Relaxed structures from a DFT study of Be on Al's site next to Ca on Al's site in AlN (P63mc)

They can include metastable forms and reference structures, such as a clean host or a free molecule. Learned potentials proposed many of the starting structures, and made any amorphous part.

A periodic cell (Al148BeCaN150), relaxed in r2SCAN:
300
Lattice="15.5355 0 0 -7.7677 13.4541 0 0 0 14.9367" pbc="T T T"
Al -0.002 1.799 0.001
Al 3.108 1.799 0.001
Al 9.322 1.783 0.001
Al 12.429 1.793 -0.001
Al -1.556 4.485 0.001
Al 1.553 4.488 0.001
Al 4.66 4.487 0.008
Al 7.774 4.481 0.016
Al -3.112 7.177 0.001
Al -0.005 7.177 0.004
Al 3.102 7.174 0.01
Al 9.331 7.186 0.015
Al -1.556 9.867 0.007
Al 1.552 9.863 0.001
Al 4.659 9.871 0.011
Al 7.764 9.881 0.006
Al -6.214 12.567 0.002
Al -3.106 12.565 0.002
Al -0.002 12.553 0.002
Al 3.106 12.553 0.001
Al 6.212 12.563 0
N -0.001 1.798 1.901
N 3.11 1.796 1.901
N 6.216 1.793 1.897
N 9.323 1.784 1.897
N 12.43 1.792 1.897
N -1.553 4.487 1.901
N 1.553 4.486 1.901
N 4.664 4.484 1.911
N 7.772 4.477 1.911
N 10.878 4.481 1.894
N -3.105 7.178 1.898
N -0.004 7.174 1.905
N 3.105 7.174 1.913
N 6.217 7.177 1.885
N 9.33 7.181 1.914
N -4.65 9.876 1.894
N -1.556 9.865 1.906
N 1.549 9.863 1.901
N 4.659 9.866 1.913
N 7.766 9.876 1.904
N -6.212 12.563 1.902
N -3.104 12.562 1.902
N -0.002 12.552 1.901
N 3.106 12.552 1.899
N 6.213 12.562 1.899
Al 1.555 0.902 2.489
Al 4.662 0.9 2.491
Al 7.766 0.891 2.486
Al 10.879 0.889 2.485
Al 13.984 0.897 2.491
Al 0.002 3.59 2.491
Al 3.108 3.59 2.49
Al 6.214 3.583 2.489
Al 9.326 3.577 2.479
Al 12.432 3.583 2.484
Al -1.555 6.28 2.495
Al 1.553 6.278 2.493
Al 4.672 6.285 2.491
Al 7.761 6.281 2.475
Al 10.883 6.274 2.478
Al -3.11 8.97 2.494
Al -0.001 8.968 2.494
Al 3.105 8.97 2.491
Al 6.218 8.962 2.489
Al 9.325 8.989 2.469
Al -4.659 11.667 2.49
Al -1.556 11.66 2.492
Al 1.553 11.656 2.489
Al 4.663 11.659 2.49
Al 7.768 11.668 2.49
N 1.556 0.903 4.388
N 4.664 0.9 4.391
N 7.765 0.887 4.385
N 10.882 0.885 4.383
N 13.985 0.897 4.391
N 0.002 3.59 4.392
N 3.108 3.591 4.388
N 6.219 3.58 4.384
N 9.33 3.568 4.373
N 12.435 3.579 4.383
N -1.559 6.279 4.4
N 1.551 6.278 4.392
N 4.679 6.285 4.407
N 7.771 6.273 4.386
N 10.886 6.266 4.371
N -3.113 8.963 4.401
N -0.003 8.966 4.395
N 3.105 8.969 4.385
N 6.224 8.955 4.405
N 9.329 8.996 4.352
N -4.658 11.667 4.39
N -1.557 11.655 4.393
N 1.553 11.654 4.388
N 4.666 11.658 4.386
N 7.769 11.669 4.386
Al 7.779 4.467 4.945
Al 9.336 7.204 4.891
Al 0.002 1.795 4.98
Al 3.109 1.798 4.979
Al 6.218 1.791 4.981
Al 9.326 1.772 4.964
Al 12.43 1.786 4.976
Al -1.552 4.48 4.977
Al 1.557 4.486 4.983
Al 4.667 4.481 4.973
Al 10.877 4.469 4.952
Al -3.115 7.17 4.983
Al 0 7.173 4.984
Al 3.11 7.177 4.974
Al 6.233 7.169 5.02
Al -4.666 9.876 4.982
Al -1.556 9.863 4.981
Al 1.555 9.861 4.982
Al 4.662 9.862 4.971
Al 7.78 9.875 4.972
Al 0 12.548 4.977
Al 3.111 12.545 4.976
Al -6.213 12.564 4.978
Al -3.107 12.561 4.981
Al 6.216 12.555 4.982
N 9.363 7.237 6.75
N 7.805 4.457 6.846
N 10.869 4.465 6.849
N 0 1.798 6.88
N 3.111 1.797 6.876
N 6.225 1.799 6.886
N 9.327 1.753 6.857
N 12.426 1.789 6.879
N -1.559 4.483 6.881
N 1.557 4.486 6.884
N 4.673 4.469 6.861
N -3.141 7.159 6.913
N -0.016 7.169 6.887
N 3.105 7.178 6.863
N -4.664 9.879 6.885
N -1.565 9.857 6.883
N 1.548 9.856 6.882
N 4.656 9.861 6.858
N 7.794 9.884 6.861
N -0.003 12.543 6.877
N 3.108 12.539 6.873
N -6.209 12.57 6.875
N -3.105 12.565 6.882
N 6.214 12.557 6.882
N 6.288 7.145 6.991
Al 7.94 6.249 7.346
Al 9.339 3.529 7.445
Al 10.802 6.264 7.384
Al 1.557 0.905 7.469
Al 4.665 0.907 7.468
Al 7.769 0.88 7.464
Al 10.881 0.871 7.464
Al 13.984 0.896 7.469
Al 0.001 3.59 7.47
Al 3.115 3.588 7.471
Al 6.234 3.603 7.454
Al 12.422 3.584 7.455
Al -1.571 6.272 7.459
Al 1.554 6.281 7.473
Al 4.64 6.256 7.482
Al -3.127 8.974 7.458
Al -0.006 8.966 7.469
Al 3.113 8.964 7.471
Al 6.232 9.021 7.477
Al 9.322 8.97 7.495
Al 1.554 11.649 7.469
Al 4.664 11.649 7.474
Al -4.663 11.673 7.471
Al -1.559 11.657 7.465
Al 7.776 11.669 7.474
N 8.625 6.105 9.238
N 9.36 3.422 9.34
N 10.306 6.129 9.254
N 4.511 6.189 9.318
N 6.229 9.186 9.311
N 1.556 0.915 9.368
N 4.674 0.919 9.37
N 7.757 0.87 9.366
N 10.888 0.863 9.364
N 13.979 0.913 9.368
N -0.015 3.6 9.37
N 3.097 3.564 9.37
N 12.401 3.611 9.361
N 6.278 3.66 9.367
N -1.623 6.281 9.37
N 1.506 6.282 9.371
N -3.134 8.984 9.366
N -0.021 8.967 9.372
N 3.103 8.969 9.37
N 9.311 8.952 9.401
N -4.658 11.676 9.373
N -1.566 11.658 9.365
N 1.544 11.651 9.371
N 4.647 11.682 9.37
N 7.792 11.715 9.37
Ca 6.511 7.069 9.827
Al 9.33 1.697 9.969
Al -0.001 1.802 9.957
Al 3.106 1.795 9.964
Al 6.231 1.817 9.953
Al 12.42 1.789 9.952
Al 7.931 4.386 9.969
Al 10.805 4.403 9.961
Al -1.573 4.478 9.963
Al 1.553 4.488 9.955
Al 4.639 4.485 9.959
Al -0.016 7.178 9.962
Al 3.099 7.164 9.957
Al -3.033 7.281 10.015
Al -4.7 9.882 9.969
Al -1.558 9.883 9.961
Al 1.553 9.856 9.96
Al 4.669 9.882 9.959
Al 7.777 9.922 9.963
Al -0.01 12.54 9.96
Al 3.106 12.538 9.964
Al -6.207 12.585 9.964
Al -3.106 12.572 9.959
Al 6.211 12.563 9.954
Be 9.379 7.377 10.115
N 7.794 4.5 11.846
N 10.864 4.486 11.847
N -3.135 7.176 11.848
N 9.317 7.215 11.837
N -0.002 1.802 11.858
N 3.109 1.8 11.863
N 6.224 1.81 11.852
N 9.321 1.778 11.867
N 12.421 1.799 11.853
N -1.563 4.487 11.857
N 1.551 4.488 11.858
N 4.664 4.485 11.862
N -0.022 7.174 11.858
N 3.098 7.175 11.865
N -4.664 9.886 11.867
N -1.567 9.864 11.857
N 1.545 9.86 11.861
N 4.655 9.869 11.866
N 7.764 9.891 11.871
N -6.212 12.574 11.864
N -3.104 12.569 11.858
N -0.006 12.551 11.86
N 3.101 12.552 11.864
N 6.209 12.567 11.858
N 6.235 7.172 12.063
Al 4.665 0.91 12.446
Al 13.98 0.902 12.444
Al 0 3.592 12.447
Al 6.221 3.607 12.443
Al 12.422 3.588 12.447
Al 1.551 6.282 12.449
Al 10.828 6.29 12.432
Al 3.11 8.966 12.45
Al 9.308 8.984 12.448
Al 1.553 0.909 12.453
Al 7.763 0.891 12.452
Al 10.878 0.886 12.454
Al 3.11 3.595 12.451
Al 9.325 3.573 12.464
Al -1.561 6.271 12.457
Al 4.668 6.288 12.465
Al 7.799 6.301 12.5
Al -3.126 8.991 12.461
Al -0.007 8.969 12.451
Al 6.214 8.973 12.47
Al -4.663 11.679 12.451
Al -1.56 11.662 12.452
Al 1.55 11.654 12.451
Al 4.661 11.656 12.45
Al 7.765 11.675 12.452
N 4.664 0.904 14.346
N 7.765 0.893 14.349
N 13.981 0.904 14.345
N -0.004 3.593 14.347
N 6.221 3.595 14.347
N 12.426 3.589 14.344
N -1.563 6.281 14.346
N 10.875 6.28 14.338
N -3.11 8.969 14.348
N -0.007 8.969 14.35
N -4.659 11.671 14.349
N -1.557 11.658 14.35
N 1.55 11.658 14.35
N 1.553 0.907 14.351
N 10.877 0.894 14.35
N 3.106 3.59 14.352
N 9.324 3.579 14.353
N 1.543 6.282 14.351
N 4.639 6.269 14.375
N 7.8 6.266 14.392
N 3.105 8.97 14.356
N 6.214 8.998 14.377
N 9.321 8.979 14.359
N 4.659 11.665 14.352
N 7.77 11.676 14.352
Al 6.216 1.799 14.935
Al 10.875 4.487 14.934
Al 6.214 7.18 14.896
Al -4.663 9.878 14.935

A periodic cell (Al148BeCaN150, charge -1, net moment 1 μB), relaxed in r2SCAN:
300
Lattice="15.5355 0 0 -7.7677 13.4541 0 0 0 14.9367" pbc="T T T"
Al -0.009 1.795 0.002
Al 3.105 1.792 0.002
Al 6.21 1.837 -0.001
Al -1.557 4.478 0.002
Al 1.546 4.482 0.003
Al 4.65 4.495 0.007
Al 10.886 4.495 0.006
Al 3.117 7.148 0.007
Al -3.113 7.163 0.008
Al -0.001 7.18 0.001
Al 6.213 7.18 0
Al 9.321 7.177 0.001
Al 1.624 9.785 0.022
Al -1.593 9.85 0.001
Al 4.655 9.889 -0.001
Al 7.761 9.872 0
Al -3.135 12.544 -0.001
Al -6.24 12.562 0.006
Be 3.207 12.579 0.049
Al 6.186 12.566 0.005
N -0.003 1.796 1.903
N 3.103 1.795 1.905
N 6.208 1.801 1.909
N 9.316 1.803 1.906
N 12.426 1.795 1.903
N -1.554 4.486 1.903
N 1.549 4.486 1.904
N 4.654 4.489 1.908
N 7.766 4.488 1.902
N 10.877 4.49 1.907
N -3.109 7.173 1.908
N -0.001 7.18 1.902
N 3.105 7.172 1.906
N 6.212 7.176 1.902
N 9.321 7.177 1.903
N -4.663 9.867 1.903
N -1.559 9.862 1.909
N 1.556 9.864 1.906
N 4.658 9.863 1.901
N 7.766 9.868 1.902
N -6.223 12.56 1.906
N -3.115 12.557 1.909
N 3.101 12.553 1.857
N 6.212 12.56 1.904
N 0.006 12.554 2.151
Al 1.549 0.898 2.491
Al 4.663 0.895 2.491
Al 7.767 0.905 2.527
Al 10.865 0.872 2.455
Al 13.974 0.898 2.486
Al -0.004 3.587 2.491
Al 3.104 3.587 2.492
Al 6.212 3.59 2.492
Al 9.321 3.587 2.489
Al 12.425 3.583 2.487
Al -1.555 6.279 2.491
Al 1.55 6.279 2.492
Al 4.661 6.279 2.495
Al 7.767 6.279 2.488
Al 10.873 6.279 2.495
Al -3.11 8.969 2.494
Al -0.004 8.978 2.496
Al 3.112 8.968 2.498
Al 6.211 8.973 2.487
Al 9.319 8.972 2.489
Al -4.665 11.663 2.491
Al -1.558 11.661 2.526
Al 1.586 11.671 2.533
Al 4.634 11.674 2.458
Al 7.759 11.662 2.489
N 1.551 0.898 4.392
N 4.659 0.898 4.399
N 7.765 0.93 4.43
N 10.872 0.895 4.383
N 13.983 0.899 4.387
N -0.001 3.589 4.392
N 3.104 3.589 4.393
N 6.21 3.595 4.395
N 9.323 3.596 4.393
N 12.429 3.591 4.389
N -1.554 6.279 4.392
N 1.552 6.278 4.392
N 4.661 6.28 4.394
N 7.767 6.281 4.39
N 10.873 6.281 4.394
N -3.112 8.965 4.396
N 0 8.97 4.399
N 3.109 8.963 4.395
N 6.215 8.969 4.388
N 9.319 8.97 4.39
N -1.583 11.644 4.431
N 1.583 11.642 4.434
N -4.669 11.66 4.395
N 4.664 11.66 4.38
N 7.766 11.659 4.39
Al 0 12.558 4.93
Al -0.003 1.794 4.979
Al 3.105 1.794 4.979
Al 6.211 1.802 4.993
Al 9.326 1.8 4.982
Al 12.424 1.792 4.966
Al -1.556 4.484 4.979
Al 1.551 4.484 4.981
Al 4.659 4.486 4.98
Al 7.768 4.486 4.978
Al 10.875 4.486 4.978
Al -3.109 7.174 4.981
Al -0.001 7.175 4.98
Al 3.107 7.173 4.981
Al 6.215 7.177 4.979
Al 9.32 7.177 4.98
Al -4.663 9.867 4.98
Al -1.56 9.862 4.994
Al 1.559 9.861 4.995
Al 4.662 9.871 4.97
Al 7.766 9.867 4.977
Al -6.219 12.558 4.978
Al -3.116 12.557 4.992
Al 3.118 12.56 4.984
Al 6.212 12.557 4.968
N -0.001 1.795 6.879
N 3.103 1.796 6.878
N 6.21 1.798 6.892
N 9.325 1.799 6.884
N 12.433 1.797 6.868
N -1.553 4.485 6.88
N 1.552 4.484 6.881
N 4.658 4.485 6.88
N 7.768 4.488 6.878
N 10.877 4.487 6.879
N -3.107 7.174 6.881
N 0 7.171 6.879
N 3.107 7.171 6.88
N 6.215 7.176 6.88
N 9.321 7.177 6.881
N -4.663 9.866 6.88
N -1.555 9.862 6.893
N 1.556 9.859 6.894
N 4.664 9.864 6.871
N 7.768 9.867 6.879
N -6.216 12.558 6.879
N -3.112 12.559 6.892
N 0.001 12.557 6.863
N 3.114 12.56 6.887
N 6.217 12.559 6.87
Al 1.552 0.897 7.469
Al 4.656 0.9 7.469
Al 7.77 0.89 7.462
Al 10.88 0.903 7.458
Al 13.98 0.897 7.465
Al -0.002 3.587 7.47
Al 3.106 3.587 7.469
Al 6.215 3.591 7.469
Al 9.322 3.59 7.468
Al 12.428 3.586 7.467
Al -1.554 6.277 7.47
Al 1.553 6.277 7.469
Al 4.662 6.277 7.468
Al 7.768 6.279 7.471
Al 10.874 6.278 7.469
Al -3.11 8.968 7.471
Al -0.001 8.964 7.469
Al 3.114 8.967 7.465
Al 6.215 8.97 7.468
Al 9.321 8.97 7.471
Al -4.664 11.66 7.471
Al -1.546 11.666 7.465
Al 1.549 11.665 7.458
Al 4.668 11.658 7.458
Al 7.766 11.662 7.467
N 10.883 0.906 9.346
N 4.673 11.655 9.35
N 1.552 0.897 9.368
N 4.654 0.9 9.361
N 7.771 0.891 9.375
N 13.981 0.897 9.366
N -0.001 3.587 9.37
N 3.106 3.588 9.368
N 6.216 3.594 9.364
N 9.322 3.593 9.364
N 12.43 3.587 9.367
N -1.553 6.277 9.37
N 1.554 6.277 9.369
N 4.664 6.277 9.367
N 7.769 6.279 9.371
N 10.875 6.28 9.368
N -3.111 8.968 9.367
N 0 8.961 9.362
N 3.119 8.963 9.361
N 6.217 8.969 9.368
N 9.321 8.97 9.371
N -4.665 11.658 9.367
N -1.545 11.665 9.378
N 1.554 11.661 9.371
N 7.768 11.66 9.366
Al 6.21 1.797 9.945
Al 9.334 1.796 9.95
Al -1.552 9.862 9.949
Al 1.559 9.854 9.932
Al -3.111 12.561 9.949
Al 3.126 12.567 9.92
Al -0.003 1.792 9.96
Al 3.106 1.794 9.961
Al 12.426 1.793 9.965
Al -1.556 4.483 9.961
Al 1.553 4.483 9.96
Al 4.662 4.483 9.958
Al 7.77 4.484 9.962
Al 10.876 4.485 9.959
Al -3.108 7.175 9.96
Al 0 7.173 9.962
Al 3.111 7.171 9.954
Al 6.216 7.176 9.96
Al 9.322 7.176 9.961
Al -4.66 9.868 9.963
Al 4.665 9.87 9.959
Al 7.768 9.868 9.96
Al -6.216 12.557 9.96
Al 0.007 12.558 9.989
Al 6.214 12.557 9.96
N 6.197 1.805 11.829
N 9.348 1.803 11.834
N -1.551 9.847 11.836
N 1.567 9.839 11.823
N -3.121 12.566 11.836
N 3.146 12.573 11.794
N -0.002 1.794 11.858
N 3.102 1.795 11.86
N 12.428 1.792 11.863
N -1.555 4.484 11.86
N 1.551 4.483 11.859
N 4.657 4.485 11.854
N 7.769 4.484 11.861
N 10.88 4.489 11.854
N -3.107 7.172 11.856
N 0.001 7.173 11.863
N 3.11 7.164 11.851
N 6.215 7.177 11.86
N 9.322 7.177 11.86
N -4.659 9.868 11.862
N 4.662 9.872 11.858
N 7.768 9.868 11.859
N 0.027 12.549 11.937
N -6.22 12.559 11.857
N 6.215 12.558 11.856
Al 4.663 0.898 12.447
Al 7.773 0.96 12.439
Al -0.003 3.586 12.449
Al -1.555 6.277 12.45
Al 1.555 6.276 12.448
Al 4.663 6.274 12.448
Al 0.005 8.975 12.44
Al 3.12 8.954 12.438
Al -1.592 11.637 12.449
Al 1.646 11.635 12.357
Al 1.55 0.897 12.451
Al 10.875 0.877 12.483
Al 13.978 0.896 12.452
Al 3.106 3.587 12.45
Al 6.211 3.589 12.454
Al 9.33 3.587 12.454
Al 12.425 3.582 12.454
Al 7.769 6.278 12.452
Al 10.876 6.278 12.451
Al -3.106 8.965 12.452
Al 6.213 8.974 12.453
Al 9.321 8.972 12.452
Al -4.665 11.665 12.455
Al 4.655 11.674 12.472
Al 7.762 11.664 12.453
N 2.015 11.493 14.235
N 4.657 0.901 14.349
N 13.979 0.901 14.349
N 7.766 1.165 14.267
N -0.003 3.588 14.348
N 6.188 3.634 14.349
N 9.348 3.633 14.349
N 4.662 6.277 14.347
N 7.767 6.287 14.35
N 10.875 6.281 14.349
N -3.13 8.931 14.35
N 3.145 8.915 14.336
N 0.015 8.991 14.349
N -1.745 11.549 14.283
N 10.862 0.841 14.372
N 1.545 0.902 14.351
N 3.1 3.591 14.351
N 12.428 3.58 14.353
N -1.552 6.277 14.351
N 1.551 6.276 14.351
N 6.212 8.973 14.35
N 9.314 8.97 14.35
N -4.71 11.663 14.351
N 4.645 11.674 14.358
N 7.746 11.665 14.351
Al 9.344 1.829 14.931
Al 12.398 1.762 14.935
Al 7.769 4.486 14.933
Al -4.665 9.868 14.934
Ca 0.166 12.524 14.853

A periodic cell (Al148BeCaN150, charge -2), relaxed in r2SCAN:
300
Lattice="15.5355 0 0 -7.7677 13.4541 0 0 0 14.9367" pbc="T T T"
Al -0.006 1.794 0.002
Al 3.106 1.793 0
Al -1.56 4.478 0.001
Al 1.551 4.485 0.005
Al 4.661 4.485 0
Al 7.771 4.477 0.005
Al 10.875 4.474 0
Al -3.107 7.175 0.002
Al 0.002 7.184 0.001
Al 3.103 7.18 0.002
Al 6.212 7.179 0.002
Al 9.32 7.176 0.002
Al -4.662 9.866 0.002
Al -1.544 9.87 0
Al 7.753 9.874 0.001
Al -6.219 12.556 0.002
Al -3.099 12.557 0.005
Al 4.645 9.869 0.075
Be 3.111 12.554 0.121
Al 6.204 12.569 0.075
N 0.008 1.806 1.905
N 3.108 1.795 1.902
N 6.209 1.796 1.9
N 9.311 1.805 1.902
N 12.432 1.796 1.906
N -1.554 4.488 1.902
N 1.554 4.484 1.905
N 4.659 4.483 1.902
N 7.765 4.485 1.904
N 10.874 4.488 1.901
N -3.109 7.176 1.903
N -0.004 7.174 1.902
N 3.1 7.162 1.905
N 6.219 7.164 1.905
N 9.322 7.175 1.903
N -4.66 9.865 1.903
N -1.557 9.865 1.901
N 1.553 9.862 1.906
N 7.767 9.866 1.908
N -6.203 12.558 1.905
N -3.109 12.559 1.904
N -0.015 12.559 1.902
N 3.053 12.588 1.915
N 4.658 9.798 1.965
N 6.272 12.593 1.965
Al 4.635 11.675 2.309
Al 1.552 0.898 2.488
Al 4.661 0.898 2.489
Al 7.77 0.895 2.48
Al 10.865 0.885 2.469
Al 13.986 0.912 2.507
Al -0.001 3.591 2.49
Al 3.107 3.587 2.49
Al 6.213 3.586 2.489
Al 9.32 3.585 2.484
Al 12.426 3.582 2.482
Al -1.555 6.279 2.489
Al 1.55 6.277 2.49
Al 4.659 6.278 2.488
Al 7.768 6.275 2.49
Al 10.874 6.277 2.49
Al -3.107 8.97 2.49
Al 0.003 8.973 2.482
Al 3.096 8.957 2.507
Al 6.218 8.958 2.509
Al 9.319 8.97 2.488
Al -4.657 11.661 2.49
Al -1.552 11.662 2.484
Al 1.559 11.674 2.469
Al 7.779 11.662 2.509
N 4.66 11.66 4.328
N 1.555 0.899 4.389
N 4.658 0.898 4.391
N 7.761 0.9 4.382
N 10.871 0.91 4.386
N 13.985 0.911 4.402
N -0.001 3.592 4.391
N 3.106 3.588 4.391
N 6.211 3.588 4.391
N 9.319 3.594 4.386
N 12.427 3.597 4.384
N -1.556 6.28 4.391
N 1.549 6.276 4.391
N 4.659 6.275 4.389
N 7.769 6.277 4.391
N 10.874 6.28 4.391
N -3.109 8.968 4.391
N -0.009 8.965 4.384
N 3.096 8.959 4.402
N 6.224 8.961 4.404
N 9.326 8.966 4.389
N -4.659 11.659 4.391
N -1.56 11.659 4.386
N 1.54 11.656 4.386
N 7.78 11.655 4.404
Al 4.658 9.887 4.943
Al 6.195 12.549 4.943
Al 3.118 12.551 4.93
Al 0 1.796 4.981
Al 3.106 1.794 4.981
Al 6.215 1.793 4.978
Al 9.319 1.794 4.965
Al 12.423 1.799 4.967
Al -1.557 4.485 4.978
Al 1.551 4.485 4.98
Al 4.66 4.485 4.981
Al 7.767 4.484 4.978
Al 10.873 4.484 4.976
Al -3.109 7.176 4.98
Al -0.003 7.177 4.978
Al 3.105 7.173 4.981
Al 6.213 7.173 4.981
Al 9.32 7.175 4.979
Al -4.662 9.866 4.979
Al -1.555 9.867 4.976
Al 1.546 9.868 4.967
Al 7.771 9.864 4.98
Al -6.213 12.559 4.981
Al -3.107 12.557 4.978
Al -0.001 12.558 4.966
N 0.005 1.799 6.875
N 3.106 1.795 6.881
N 6.21 1.795 6.879
N 9.31 1.8 6.863
N 12.427 1.805 6.86
N -1.556 4.487 6.878
N 1.552 4.485 6.879
N 4.659 4.484 6.881
N 7.765 4.485 6.877
N 10.873 4.487 6.876
N -3.109 7.176 6.88
N -0.004 7.175 6.878
N 3.105 7.168 6.875
N 6.212 7.168 6.876
N 9.32 7.176 6.879
N -4.662 9.866 6.879
N -1.557 9.866 6.876
N 1.543 9.861 6.86
N 4.658 9.871 6.861
N 7.774 9.862 6.871
N -6.21 12.562 6.876
N -3.11 12.559 6.877
N -0.011 12.563 6.863
N 3.107 12.557 6.852
N 6.208 12.556 6.861
Al 10.872 0.901 7.436
Al 13.976 0.899 7.447
Al 3.101 8.972 7.447
Al 1.548 11.659 7.436
Al 1.551 0.897 7.473
Al 4.66 0.897 7.471
Al 7.768 0.896 7.466
Al -0.003 3.588 7.47
Al 3.105 3.588 7.472
Al 6.213 3.588 7.47
Al 9.319 3.586 7.467
Al 12.426 3.586 7.469
Al -1.555 6.279 7.471
Al 1.551 6.28 7.47
Al 4.658 6.28 7.472
Al 7.765 6.279 7.47
Al 10.872 6.278 7.471
Al -3.108 8.971 7.471
Al 0 8.972 7.469
Al 6.212 8.972 7.451
Al 9.319 8.97 7.473
Al -4.662 11.661 7.47
Al -1.553 11.662 7.467
Al 4.655 11.663 7.475
Al 7.764 11.66 7.451
N 10.87 0.926 9.317
N 13.979 0.918 9.334
N 3.087 8.96 9.334
N 6.227 8.96 9.338
N 1.525 11.649 9.317
N 7.782 11.653 9.338
N 1.552 0.898 9.371
N 4.658 0.897 9.369
N 7.766 0.897 9.366
N -0.002 3.594 9.365
N 3.105 3.589 9.37
N 6.212 3.589 9.369
N 9.318 3.593 9.363
N 12.426 3.593 9.368
N -1.556 6.28 9.37
N 1.547 6.276 9.365
N 4.658 6.279 9.371
N 7.769 6.277 9.366
N 10.873 6.28 9.37
N -3.109 8.969 9.37
N -0.006 8.968 9.368
N 9.323 8.968 9.371
N -4.659 11.659 9.366
N -1.561 11.659 9.363
N 4.653 11.664 9.392
Al 3.057 12.586 9.928
Al -0.008 1.796 9.96
Al 3.104 1.793 9.963
Al 6.216 1.792 9.962
Al 9.325 1.794 9.964
Al 12.42 1.786 9.953
Al -1.558 4.484 9.961
Al 1.549 4.487 9.961
Al 4.659 4.486 9.963
Al 7.768 4.485 9.962
Al 10.872 4.482 9.961
Al -3.109 7.176 9.96
Al -0.002 7.179 9.961
Al 3.101 7.18 9.96
Al 6.215 7.179 9.963
Al 9.319 7.176 9.962
Al 4.655 9.834 9.952
Al -4.663 9.868 9.962
Al -1.554 9.869 9.961
Al 1.556 9.877 9.953
Al 7.759 9.871 9.953
Al -6.218 12.554 9.963
Al -3.108 12.556 9.962
Al 0.001 12.553 9.964
Al 6.239 12.577 9.952
N 2.835 12.714 11.729
N 4.656 9.613 11.775
N 6.43 12.687 11.775
N 0.027 1.841 11.856
N 3.11 1.798 11.86
N 6.204 1.799 11.858
N 9.286 1.847 11.857
N 12.421 1.789 11.856
N -1.559 4.489 11.862
N 1.551 4.485 11.859
N 4.658 4.479 11.86
N 7.765 4.487 11.86
N 10.874 4.49 11.861
N 3.079 7.128 11.856
N 6.237 7.131 11.86
N -3.109 7.176 11.86
N -0.007 7.177 11.862
N 9.325 7.175 11.862
N -4.659 9.863 11.863
N -1.559 9.864 11.861
N 1.553 9.874 11.856
N 7.766 9.867 11.858
N -6.165 12.558 11.86
N -3.111 12.557 11.86
N -0.064 12.561 11.857
Al 1.552 0.899 12.444
Al 4.66 0.896 12.449
Al 7.764 0.898 12.445
Al 14.016 0.923 12.441
Al 3.104 3.589 12.448
Al 6.214 3.588 12.449
Al 4.658 6.278 12.443
Al 3.101 8.925 12.441
Al 6.208 8.931 12.443
Al 9.315 8.973 12.45
Al 7.798 11.684 12.443
Al 10.819 0.91 12.475
Al 0.002 3.604 12.454
Al 9.314 3.601 12.459
Al 12.423 3.575 12.452
Al -1.558 6.28 12.452
Al 1.54 6.268 12.454
Al 7.776 6.268 12.455
Al 10.876 6.278 12.452
Al -3.107 8.967 12.452
Al 0.008 8.979 12.452
Al -4.648 11.658 12.455
Al -1.569 11.659 12.459
Al 1.514 11.701 12.475
Ca 4.595 11.697 12.545
N 1.554 0.899 14.349
N 4.659 0.897 14.35
N 7.764 0.899 14.346
N 6.213 3.588 14.35
N 4.659 6.277 14.349
N 10.874 0.849 14.365
N 13.99 0.899 14.35
N 0 3.594 14.354
N 3.105 3.588 14.35
N 9.321 3.583 14.357
N 12.427 3.578 14.352
N -1.555 6.279 14.352
N 1.548 6.275 14.354
N 7.771 6.274 14.356
N 10.876 6.277 14.352
N -3.106 8.969 14.352
N 0.008 8.975 14.352
N 3.108 8.961 14.35
N 6.207 8.969 14.355
N 9.319 8.97 14.353
N -4.656 11.659 14.356
N -1.55 11.662 14.357
N 1.594 11.684 14.365
N 7.764 11.665 14.355
N 4.617 11.685 14.784
Al 12.403 1.749 14.93
Al 6.221 1.79 14.935
Al 9.348 1.755 14.933
Al 1.58 9.91 14.93
Al 0.046 12.552 14.933
